Compound & Symmetry & System & Theory & Result \\
\hline
tetragonal AlGa$_{4}$Co & I4/mcm & neutral antisite Al on the Co sublattice, supercell of 24 atoms & HISS+SOC & density of states within about 0.4 eV of the Fermi level 0.211 states/eV per atom \\
tetragonal In$_{4}$PAs$_{2}$Sb & P-42m & neutral antisite Sb on the As sublattice, 32-atom host supercell, chemical potentials taken from the elemental phases & MACE-MPA-0+D3(BJ) (machine-learned potential) & formation energy 0.33 eV \\
tetragonal Ni$_{2}$HfSi$_{2}$ & I4/mmm & Sb incorporated on the Ni sublattice, site fraction 1/10 & r²SCAN & lattice constant a 3.744 Å; lattice constant c 9.881 Å; mean distance from the doped site to its 4 nearest neighbours 2.546 Å; change in volume per atom 3.828 % \\
orthorhombic Zn$_{2}$Ir$_{3}$Fe & Cmmm & - & OFR2 & density of states within about 0.4 eV of the Fermi level 0.588 states/eV per atom; spin polarisation near the Fermi level 34.48 %; largest spin moment on one atom 3.043 μB \\